Computed values

| compound | space group | system | method | remark | result |
|---|---|---|---|---|---|
| single Ni atom on free-standing graphene with a double vacancy in its 555-777 reconstruction | - | where it lands, in a periodic sheet of 70 atoms | r2SCAN+rVV10 | - | Φ (atom side) 4.30 eV |
| low-density amorphous InGaZnO4 (5.24 g/cm³) | - | In atom (neighbours O at 2.12, 2.13, 2.14, 2.17 and 2.20 Å; nearest metal In at 3.23 Å; 3.73 Å from the defect) at an O vacancy (charge +1; the missing O was bonded to 2 Ga and 1 Zn; nearest metals Ga at 1.8 Å, Zn at 2.1 Å, Ga at 2.5 Å, In at 3.4 Å and In at 3.7 Å) | LAK on r2SCAN geometries | a learned potential made the glass; this form is never the stable one in HSE06 | s contribution to the local spin moment in the PAW sphere 0.001 electrons; p component of the local spin magnetization in the PAW sphere 0.000 electrons; spin-up minus spin-down d occupation in the atom's PAW sphere 0.000 electrons |
| [Ga(C3H7NO2)(OH)(H2O)4]²⁺(aq) | - | octahedral, singlet, ligand bound by 1 carboxyl O, protonated at amine N; ligand, in any protonation state: β-alaninate | B3LYP-D4/C-PCM with no outer waters | - | bond length r(Ga–O) to the ligand's carboxyl group 1.962 Å; Ga–OH distance 1.880 Å; shortest Ga–O(water) distance 2.033 Å; maximum Ga–O(water) bond length 2.059 Å |
| free-standing (001) slab of tetragonal (P42/nmc) HfO2 with 6 cation layers | - | indexed on a 3.6 × 3.6 × 5.2 Å cell, with 2 × (O added as a peroxide) on each face per 25 Å² cell | one-shot HSE06 on r2SCAN+rVV10 orbitals and geometries | not checked against measurements; it may have no barrier to the lower form; only metastable; the k-mesh can miss a band edge | χ (from bulk CBM, face with higher E_vac) 3.77 eV; bulk-referenced electron affinity (lower-vacuum-level side) 2.24 eV |
| free pair of neutral gallium and xenon atoms | - | lowest electronic state found, relative to the separate atoms | scalar-relativistic LDA | not checked against measurements | two-body interaction energy at 0.3 Å separation 9934.2 eV; two-body interaction energy at 0.35 Å separation 6706.7 eV; two-body interaction energy at 0.4 Å separation 4715.5 eV; two-body interaction energy at 0.45 Å separation 3317.6 eV; two-body interaction energy at 0.5 Å separation 2386.2 eV; two-body interaction energy at 0.6 Å separation 1334.3 eV |
| sapphire (Al2O3) | - | carbon-vacancy pair (C_Al–V_Al), charge -1, spin 1/2, about C1 symmetry | HSE | - | N↑ − N↓ summed over all Al atoms -0.01 electrons; N↑ − N↓ summed over all C atoms 0.00 electrons; N↑ − N↓ summed over all O atoms 1.01 electrons |
| gas-phase dissociation ZnMe2(thf) → ZnMe(thf) + CH3 | - | thf: tetrahydrofuran | ωB97M-V//ωB97X-D3(BJ) | not checked against measurements | bond dissociation energy at 0 K 3.25 eV |
| ordinary Si–Si bond in the vicinity of the interface of nitrided SiO2 with (001) silicon | - | 1.2 Å into the Si from interface 1, total charge 0, reaction: Si-Si + H2O → Si-OH + H-Si | RPBE + transition-state theory with a kT/h prefactor | one path at one site in one model; not checked against measurements | log10 of the ZPE-corrected forward rate constant in s⁻¹ at 125 °C -9.8; log10 of the ZPE-corrected forward rate constant in s⁻¹ at 400 °C -0.3; log10 kr (s⁻¹, ZPE-corrected, T = 125 °C) -2.3; log10 kr (s⁻¹, ZPE-corrected, T = 400 °C) 4.1 |
| CH3CH2CH2C adsorbed on Al-terminated γ-TiAl(110) | - | - | r2SCAN+rVV10//rev-vdW-DF2 | the same calculation in rev-vdW-DF2 missed its lab check; the slab's lower magnetic state isn't used | E_f (vs. CH4(g), H2(g)) 2.91 eV |
| Cu_Si defect in the topmost plane of the Si-terminated (111) surface of CoSi2 | - | - | rev-vdW-DF2 | this method missed its lab check on pure metals; the thin clean slab is slightly more stable with its upper planes slid | substitutional formation energy E_form (Cu supplied by solid copper, Si removed to solid silicon) 1.41 eV; ΔE_seg (this site minus the equivalent site at 6.1 Å depth) 0.18 eV |
| AlHBr* → AlBr* + H* on Al/Sc-terminated Al3Sc(111) | - | - | optB88-vdW//rev-vdW-DF2 | this method puts whole depositions too far uphill | ΔE_rxn (species adsorbed separately) -0.10 eV |
| free pair of neutral titanium and arsenic atoms | - | lowest electronic state found, classical scattering by the repulsive part of the potential, by centre-of-mass energy | scalar-relativistic ωB97M-V | not checked against measurements | diffusion cross section at 100 eV 3.82 Å²; diffusion cross section at 300 eV 2.30 Å²; diffusion cross section at 1000 eV 1.15 Å²; diffusion cross section at 3000 eV 0.576 Å² |
| bare Cu(111) slab | - | C atom (bonded to 3 H and C) of intact adsorbed EtCOOH, coverage 1.14 per nm² | r2SCAN+rVV10 | - | d_C-H 1.09 Å; carbon–carbon bond length 1.52 Å; height above the topmost non-hydrogen atom of the adsorbate-free surface 4.6 Å |
| 4H-SiC | P63mc | interstitial Fe, 4H polytype, charge 0, spin 1, about C3v symmetry, nucleus: Si with 4 C at 1.81 to 1.89 Å, 3.86 Å from the atom with the most spin, mean of 3 alike | HSE | the isotropic part lacks core polarization | isotropic ²⁹Si hyperfine parameter A_iso -12.7 MHz; ²⁹Si anisotropic hyperfine parameter b (with A∥ = a + 2b) -1.14 MHz |
| gas-phase reaction Ru(EtCp)2 + NH3 → Ru(EtCp)(NH2) + EtCpH | - | - | ωB97M(2)//PBE0-D3(BJ) | not checked against measurements | ΔH_rxn at 298 K 324.0 kJ mol⁻¹ |
| amorphous mixed oxide of indium, gallium and zinc in the atomic proportions 1:4:1 | - | O atom (bonded to 1 In and 2 Ga; 3.92 Å from the defect) at an O vacancy (charge +2; the missing O was bonded to 3 Ga; nearest metals Ga at 2.0 Å, Ga at 2.1 Å, Ga at 2.2 Å, Ga at 2.9 Å and Ga at 3.5 Å) | r²SCAN | such values missed their lab check; a learned potential made the glass; includes a lasting rearrangement of the glass | ¹⁷O C_Q 4.88 MHz; asymmetry parameter of the nuclear quadrupole interaction 0.49 |
| aqueous oxidation of the Si-As bond of Si(OH)3-AsH2 (a cluster model of arsenic-doped silicon) by H2O2 | - | 3 further explicit waters, etchant at 1 mol/L, multistep oxidation | ωB97M-V/SMD//B3LYP-D4 | this method missed its lab check | ΔEel(separated reactants → reactant complex) -43.3 kJ mol⁻¹; ΔEel(separated reactants → TS1, Si–O formation + H transfer) 16.3 kJ mol⁻¹; ΔE_elec of the first intermediate (adduct) vs. separated reactants 12.1 kJ mol⁻¹; electronic energy of TS2 (H transfer) relative to the separated reactants 12.4 kJ mol⁻¹; electronic energy of the second reaction intermediate (adduct) measured from the reactants at infinite separation -2.9 kJ mol⁻¹; electronic energy of the third transition state relative to the separated reactants (As-O forms, Si-As breaks, O-O breaks and H transfer) 37.6 kJ/mol |
| TiAl3 | I4/mmm | O trapped at a vacancy of Ti, O next to 3 Al and 1 Ti | r²SCAN | rough, from a coarse k-mesh | relaxation volume ΔV_rel 1.1 Å³ |
| amorphous SiO2 surface with an OH density of 4.1 nm⁻² | - | reaction [C7H17NO2Si]H* + MoCl5 → [C7H17NO2Si]MoCl4* + HCl at a full inhibitor layer of (3-aminopropyl)triethoxysilane (bound by APTES + H* → SiC7H18NO2* + C2H6O; 1.4 per nm²), less one molecule per cell,, 1.45 nm² cell | optB88-vdW//r2SCAN+rVV10 | not checked against measurements; one patch of a glass that a learned potential made; the slab has a lower form | reaction energy with the products still adsorbed, referenced to the separated reactants -0.61 eV |
| a vacancy of O at the 180° domain wall on (110) in polar orthorhombic (Pca21) Hf0.5Zr0.5O2 | - | with the tetragonal pattern reversed and the polar layers in register, cations ordered in planes that alternate along c, charge 0, defect at (0.25, 0.75, 0.25) of the non-polar parent's cell, 3-fold O site, one defect per 74 Å² of wall, wall moving with oxygen crossing the cation plane | HSE06 on r2SCAN+rVV10 geometries | not checked against measurements; depends on the cell's width | barrier to the wall stepping through the defect in the more favorable direction 0.254 eV; migration barrier for the domain-wall step through the defect, harder direction 0.518 eV; Ea for domain-wall motion past the defect (overall, easy direction) 0.602 eV; overall energy barrier for the domain wall to pass the defect, harder direction 0.619 eV; domain-wall motion barrier without the defect, for the same wall area 0.283 eV |
| magnesium oxide (MgO) | - | oxygen-site phosphorus, charge -1 | HSE | - | on-site IFC of P (isotropic) 24.4 eV/Å² |
| nickel silicide (NiSi) | Pnma | native silicon interstitial, in an open site, not as a dumbbell, lowest such form found | RPBE + dilute-defect thermodynamics | not checked against measurements | E_f^eff (300 °C, stoichiometric) 3.28 eV; effective formation energy at 300 °C with 0.2 at.% excess Ni 4.07 eV; effective formation energy at 300 °C with 0.2 at.% excess Si 2.18 eV |
| 2×1 reconstruction of the Si0.5Ge0.5 (100) surface terminated with one hydrogen per dimerized atom | - | tetrakis(dimethylamido)hafnium adsorbed, 1.22 nm² cell | transition-state theory on ωB97M-V//r2SCAN+rVV10 | not checked against measurements; one random arrangement of the alloy | log10 k_des (k_des in s⁻¹) for desorption of the intact molecule at 150 °C 10.5; log10 k_des (k_des in s⁻¹) for desorption of the intact molecule at 250 °C 12.1 |
| RhAl (CsCl prototype), Σ3 (111)[1-10] symmetric tilt grain boundary, Mn on Al site | - | one solute atom per 0.61 nm² | GGA-PBEsol | not checked against measurements; the fracture surfaces are metastable | Δ(2γ_int) per solute atom in the Rice-Wang model, solute at its most stable site on either fracture surface (negative = embrittling) 0.19 eV |
| the gas-phase ion-pair formation e⁻ + CoOF2 → CoOF⁺ + F⁻ + e⁻ | - | - | PBE0-D3(BJ)//ωB97X-D3(BJ) | not checked against measurements; a ground state's spin is unsure | thermochemical onset at 0 K 10.68 eV |
| aqueous half-reaction [Sn(C2O4)(OH)2(H2O)2] + 2 e⁻ ⇌ [Sn(C2O4)(OH)2]²⁻ + 2 H2O | - | ligand, in any protonation state: oxalate | r2SCAN-D4/SMD//B3LYP-D4 with 12 explicit outer waters | the method's mean absolute error on like measurements is 0.30 V | standard-state reduction potential referenced to SHE -0.22 V |
| amorphous In-Ga-Zn oxide (In:Ga:Zn = 1:1:2) | - | Ga atom (neighbours O at 1.83, 1.85, 1.85 and 1.90 Å; nearest metal Ga at 3.02 Å), defect-free, quenched sample 5 | LAK ΔSCF on r2SCAN geometries | not checked against measurements; a learned potential made the glass | XPS chemical shift ΔEb of the Ga 2p level relative to its mean in the defect-free film 0.22 eV |
| amorphous mixed oxide of indium, gallium and zinc in the atomic proportions 3:1:2 | - | Zn atom (neighbours O at 1.95, 1.99, 2.03 and 2.06 Å; H at 1.72 Å; nearest metal Zn at 2.84 Å; 1.72 Å from the defect) at interstitial H (charge 0; as H on metal; nearest metals Zn at 1.7 Å, Zn at 1.9 Å, Zn at 2.7 Å, In at 3.0 Å and Zn at 3.1 Å) | LAK on r2SCAN geometries | a learned potential made the glass; the structure isn't a minimum in HSE06; this form is never the stable one in HSE06 | s contribution to the local spin moment in the PAW sphere 0.000 electrons; p component of the local spin magnetization in the PAW sphere 0.005 electrons; spin-up minus spin-down d occupation in the atom's PAW sphere 0.074 electrons |
| the gas-phase reaction RuH2(PF3)4 → RuH(PF3)4 + H | - | - | rev-vdW-DF2//PBE0-D3(BJ) | not checked against measurements | ΔrH(298 K) 315.9 kJ mol⁻¹ |
| the gas-phase dissociative electron attachment e⁻ + HfFCl2 → HfCl2 + F⁻ | - | - | B2GP-PLYP-D3(BJ)//ωB97X-D3(BJ) | not checked against measurements; spin-contaminated | thermochemical onset at 0 K 3.45 eV |
| H atom loss from gaseous SnH(OH)3 to form Sn(OH)3 | - | - | B2GP-PLYP-D3(BJ)//ωB97X-D3(BJ) | not checked against measurements | bond dissociation energy at 0 K 2.96 eV |
| Ru(0001) (clean surface) | - | reaction Ru(chd)(CO)3 → C9H7O3Ru* + H* (by C-H scission; Ru(chd)(CO)3 = tricarbonyl(1,3-cyclohexadiene)ruthenium) at a full inhibitor layer of acetylacetone (enol) (bound by Hacac → C5H7O2* + ½ H2; 2.5 per nm²), 1.57 nm² cell, gas at 10 Pa | transition-state theory on r2SCAN+rVV10 | not checked against measurements; the inhibitors move aside, over an unknown barrier; with estimated vibrations | log10(A / s⁻¹) for the reaction from the adsorbed state at 250 °C 10.2; log10[k(250 °C)/s⁻¹] for the adsorbed precursor state reacting -3.7 |